At the r2SCAN+rVV10 level, the TiB2(0001)/w-Zn0.67Mg0.33O(0001)/TiB2(0001) junction in short circuit with Ti termination of both electrodes (8 cation planes thick, ordered alloy with zigzag chains of the rarer cation, AlB2-type TiB2 strained to fit the film, single domain, at the interface that the polarization points away from) (remark: not checked against measurements; the electrode is strained by up to 7.3%; an interface reacted) shows a surface density of contacts between the film's Mg and the electrode's Ti of 11.0 per nm², a length of the shortest contact between magnesium in the film and titanium in the electrode of 2.98 angstrom and an interatomic distance averaged over Mg(film)···Ti(electrode) contacts of 2.98 angstrom.